Calculated properties

compound & symmetry & functional & remark & ω$_{max}$(Γ) [1/cm] \\
\hline
ZrMnCoGe & F-43m & LDA & without LO-TO splitting & 251 \\